Q: What does DFT (PBEsol) give for RuPd2NiSi4 (space group Pm) (-2.4% uniaxial strain along [100])?
A: The lattice constant a is 5.463 angstrom, the cell parameter along the b axis is 3.179 angstrom, the c is 6.191 angstrom, the ρ is 7.489 g/cm3, the mean NN distance is 2.365 angstrom and the min. Ni–1NN distance is 2.325 angstrom.

Task: estimate the MS2 result for MgYAuPb (space group F-43m) ((001) plane strained biaxially by +1%) (remark: doubtful).
Answer: E_strain 0.067 meV atom⁻¹

Q: What does DFT (PBEsol) give for NaBaF3 (space group Pm-3m)?
A: The harmonic average of the effective mass of holes over crystal directions is 1.993 m0, the G_VRH is 32.39 GPa, the VRH Young's modulus is 82.85 GPa, the C11 is 147.1 GPa and the C12 is 20.10 GPa.

Q: What does r2SCAN meta-GGA give for Pt2Mo-type VNi2 (under uniaxial strain of -1% in the [100] direction)?
A: The minimum optical phonon frequency ω_min at the Γ point (imaginary modes negative) is 187.3 cm^-1.

Task: estimate the DFT (PBEsol) result for IrCo2 (space group P3m1).
Answer: density of states within about 0.4 eV of the Fermi energy 1.155 states/eV per atom and largest atomic spin magnetic moment 1.760 μ_B

Q: What does PET-OMAD-S (machine-learned potential) give for Ag3Li3Sn2 (space group Pmm2)?
A: The G_VRH is 34.39 GPa and the VRH Young's modulus is 86.37 GPa.

Task: estimate the r2SCAN meta-GGA result for CrNbTe4 (space group Cmmm) (remark: doubtful: it includes the strain energy of another functional's geometry).
Answer: formation enthalpy -0.27 eV per atom

Q: What does rev-vdW-DF2 give for Mn2CoNiGe2 (space group P-6m2) ((0001) plane strained biaxially by -0.5%)?
A: The density of states within about 0.2 eV of the Fermi energy is 0.780 states/eV per atom, the spin polarization near E_F is -19.30 %, the largest atomic spin magnetic moment is 2.582 μ_B, the E_strain is 0.881 meV atom⁻¹ and the mean in-plane normal stress in the tension-positive convention is -1.993 GPa.